[RPBE//rev-vdW-DF2] the reaction CCHCH(O)CCC* → CCCCHO* + CHC* on Ru(10-11) (remark: not checked against measurements): reaction energy at infinite separation of the adsorbed species = -0.76 eV
[CCSD(T)//ωB97X-D3(BJ)] gas-phase dissociative ionization e⁻ + MoMe(CO)2 → Mo(CO)2⁺ + CH3 + 2 e⁻ (remark: not checked against measurements; a large triples correction): thermodynamic threshold energy at 0 K = 9.38 eV
[unimolecular rate theory on PBE0-D3(BJ)] gaseous CH2CHNH2, 10 Pa in 100 Pa of N2 (remark: the same calculation in ωB97M-V missed its lab check on main-group rates; faster routes may be missing): upper bound on the total one-step unimolecular decomposition rate constant, as log10(k/s⁻¹), at 100 °C = -34.1, upper bound on the total one-step unimolecular decomposition rate constant, as log10(k/s⁻¹), at 200 °C = -23.4, upper bound on the total one-step unimolecular decomposition rate constant, as log10(k/s⁻¹), at 300 °C = -16.5, upper bound on the total one-step unimolecular decomposition rate constant, as log10(k/s⁻¹), at 400 °C = -11.6, T at which k_uni,max = 0.01 s⁻¹ (upper bound, all one-step unimolecular decomposition channels) = 780 °C
[HSE06] cubic diamond (C), complex of an oxygen substitutional and an oxygen substitutional, in its lowest form at each charge: ΔE_form at ε_vol = -1.5% (hydrostatic), q = +2, E_F at VBM = 119 meV, ΔE_form at ε_vol = +1.5% (hydrostatic), q = +2, E_F at VBM = -119 meV, strain-induced change in formation energy of the defect in charge state +2 with the Fermi level at the valence band maximum, most favourable orientation, (001) biaxial strain of -2% = 534 meV, strain-induced change in formation energy of the defect in charge state +2 with the Fermi level at the valence band maximum, most favourable orientation, (001) biaxial strain of +2% = 194 meV, strain-induced shift in formation energy for the lowest-energy defect orientation, uniaxial stress along [110], -1% strain, q = +2, E_F = E_VBM = 67 meV, strain-induced shift in formation energy for the lowest-energy defect orientation, uniaxial stress along [110], +1% strain, q = +2, E_F = E_VBM = -48 meV
[r2SCAN+rVV10 on r2SCAN geometries] bare Pt(111), one impact of a neutral 14.3 eV Xe atom, incident at 45° from the normal, on a line that passes 1.63 Å from Pt at the top and 1.95 Å from Pt at the top, slab at 0 K, at the moment of the greatest force on the projectile (remark: not checked against measurements; one trajectory, not a mean): system potential energy measured from that of the unperturbed target and the free projectile = 4.64 eV
[collision theory for hard spheres 5 Å across] the gas-phase reaction Al(CH3CH(CH3)O)(CH3)2 + Si(OH)(OSiH3)3 → Al(OSi(OSiH3)3)(CH3)2 + CH3CH(CH3)OH, second reactant: a molecular model of a lone silanol; surface modeled: silica (remark: not checked against measurements; no saddle was found, and the real rate may be far lower; the pair has a much lower bound form, so the molecule may stay on the site instead): upper-bound log₁₀[k_∞(100 °C)/(cm³ molec⁻¹ s⁻¹)] = -9.6, upper-bound log₁₀[k_∞(200 °C)/(cm³ molec⁻¹ s⁻¹)] = -9.5, upper-bound log₁₀[k_∞(300 °C)/(cm³ molec⁻¹ s⁻¹)] = -9.5, upper-bound log₁₀[k_∞(400 °C)/(cm³ molec⁻¹ s⁻¹)] = -9.5
[transition-state theory on r2SCAN+rVV10] W (110), bare, reaction [C4H7O]* + Hf(NMe2)4 → NMe2* + [C4H7O]Hf(NMe2)3* (Hf(NMe2)4 = tetrakis(dimethylamido)hafnium) at a full inhibitor layer of butanal (bound by butanal → C4H7O* + ½ H2; 4.0 per nm²), 1.48 nm² cell, gas at 10 Pa (remark: not checked against measurements; from a constrained structure, not a true saddle; the final products' energy is unknown; with estimated vibrations): base-10 logarithm of the per-site net rate in s⁻¹ at 150 °C, assuming no competing reactions = -42.2, base-10 logarithm of the per-site net rate in s⁻¹ at 250 °C, assuming no competing reactions = -35.5, base-10 logarithm of the per-site net rate in s⁻¹ at 350 °C, assuming no competing reactions = -30.8
[HSE06 ΔSCF on r2SCAN geometries] am-InGaZnO4, O atom (neighbours Ga at 1.89 Å (which has 4 O), Ga at 1.92 Å (4 O), In at 2.20 Å (5 O), Zn at 2.20 Å (5 O); 2.54 Å from the defect) at an O vacancy (charge +2; the missing O was bonded to 3 In and 1 Ga; nearest metals Ga at 2.2 Å, In at 2.2 Å, In at 2.3 Å, In at 2.6 Å and Ga at 3.4 Å) (remark: not checked against measurements; a learned potential made the glass; without the cell's charged background, about 0.2 eV higher per unit of positive charge): core-electron binding energy shift ΔCEBE of O 1s from the O mean in the defect-free film = 1.31 eV
[transition-state theory on ωB97M-V//r2SCAN+rVV10] amorphous Al2O3 surface bearing 7.2 OH groups per nm², reaction O-H* + Hf(MeCp)2Me2 → O-Hf(MeCp)Me2* + MeCpH (Hf(MeCp)2Me2 = dimethylbis(methylcyclopentadienyl)hafnium), 2.22 nm² cell, gas at 10 Pa (remark: r2SCAN+rVV10 missed its lab check on sticking probabilities; includes a surface proton's move; one patch of a glass that a learned potential made; the slab has a lower form; with estimated vibrations): common logarithm of the forward reaction rate coefficient (per second, from the adsorbed state) at 250 °C = 2.0
[HSE06] HfSiO4 [I41/amd], Mg migration by the interstitial mechanism, path: the lowest for long-range travel along one line, charge +2 (remark: not checked against measurements): minimum eigenvalue of ΔP_ij = P_ij(saddle) − ⟨P_ij(ground state)⟩, averaged over orientations, P being the elastic dipole tensor (positive for expansion) = -0.9 eV, intermediate principal value of the saddle-point elastic dipole tensor relative to the orientation-averaged ground state (positive = expansive) = 2.4 eV, largest principal value of the saddle-point elastic dipole tensor relative to the orientationally averaged ground-state dipole tensor (positive for lattice expansion) = 3.6 eV
[RPBE] ZrSi2 (zirconium silicide) [Cmcm, orthorhombic], Zr_Si–V_Si defect complex (remark: the same calculation in r2SCAN missed its lab check on diffusion in compounds): effective E_f of the defect in stoichiometric material at 300 °C = 3.94 eV
[r²SCAN] a-In-Zn-O (cation ratio In:Zn = 1:1), O atom (neighbours Zn at 2.02 Å (which has 4 O), In at 2.18 Å (6 O), In at 2.19 Å (5 O), In at 2.23 Å (6 O); 2.67 Å from the defect) at interstitial H (charge -1; as H on metal; nearest metals Zn at 1.7 Å, Zn at 1.8 Å, In at 2.2 Å, Zn at 3.3 Å and Zn at 3.3 Å) (remark: such values missed their lab check; a learned potential made the glass; usually not the lowest form at this charge; includes a lasting rearrangement of the glass): ¹⁷O quadrupolar coupling constant C_Q = 1.84 MHz, electric field gradient asymmetry parameter = 0.65